DFT results

Se65Ge20Ga15 glass was studied in r2SCAN+rVV10 (remark: a learned potential made the glass), where its isochoric specific heat capacity from harmonic phonons at 500 K equals 0.320 J/(g K) and its isochoric specific heat capacity from harmonic phonons at 600 K equals 0.322 J/(g K).